First-principles data

r2SCAN run on NdZnAsO (space group P4/nmm, #129) finished: density = 6.78 g/cm³, energy above competing phases = -92 meV/atom
r²SCAN+U run on FeAl(AsO4)2 (space group C2/m, #12) finished: density = 4.51 g/cm³, energy above competing phases = 19 meV/atom
r2SCAN run on RbGaSe2 (space group C2/c) finished: density = 4.29 g/cm³, energy above competing phases = -69 meV/atom, cohesive energy = 3.31 eV/atom
r2SCAN run on MoOsAlSi2 (molybdenum osmium aluminum silicide) (space group I4mm, #107) finished: density = 9.06 g/cm³, cohesive energy = 5.74 eV/atom, states at Fermi level = 0.408 per eV per atom
r2SCAN run on CsY3Zr5N9 (cesium yttrium zirconium nitride) (space group P3m1, #156) finished: density = 6.47 g/cm³, energy above competing phases = 44 meV/atom, cohesive energy = 6.48 eV/atom, states at Fermi level = 0.18 per eV per atom
r2SCAN run on LaTi3NbN5 (space group Cmc21) finished: density = 5.90 g/cm³, energy above competing phases = 214 meV/atom, cohesive energy = 6.37 eV/atom, states at Fermi level = 0.27 per eV per atom
vdW-DF-cx run on Cs2Hg (space group R-3m) finished: density = 3.77 g/cm³, states at Fermi level = 0.564 per eV per atom
r2SCAN run on Bi2Si3O9 (space group P6_3/m, #176) finished: density = 5.56 g/cm³, energy above competing phases = 3 meV/atom, cohesive energy = 5.60 eV/atom
r2SCAN run on ScWN3 (space group I4/m) finished: density = 6.62 g/cm³, energy above competing phases = 127 meV/atom, cohesive energy = 6.29 eV/atom
r²SCAN+rVV10 run on CaAl2Se4 (calcium aluminum selenide) (space group I-4, #82) finished: density = 3.76 g/cm³, energy above competing phases = 50 meV/atom, cohesive energy = 4.28 eV/atom
r2SCAN run on Pt2Ge (platinum germanide) (space group P-3, #147) finished: density = 16.39 g/cm³, energy above competing phases = 56 meV/atom, cohesive energy = 5.45 eV/atom, states at Fermi level = 0.18 per eV per atom
r2SCAN run on CaCoSi (calcium cobalt silicide) (space group P4/nmm, #129) finished: density = 3.87 g/cm³, energy above competing phases = 7 meV/atom, cohesive energy = 4.30 eV/atom, states at Fermi level = 0.43 per eV per atom
r²SCAN+rVV10 run on GaHfSe3 (space group R3m) finished: density = 6.73 g/cm³, energy above competing phases = 157 meV/atom, cohesive energy = 4.61 eV/atom, states at Fermi level = 0.49 per eV per atom
r²SCAN+U run on La6Zn4O13 (lanthanum zinc oxide) (space group Ima2, #46) finished: density = 6.71 g/cm³
r2SCAN run on YScO2(O2) (space group Cm, #8) finished: density = 4.67 g/cm³, energy above competing phases = 77 meV/atom, cohesive energy = 6.39 eV/atom
vdW-DF3-opt2 run on AlGeTe (space group R-3m) finished: density = 4.45 g/cm³, energy above competing phases = -30 meV/atom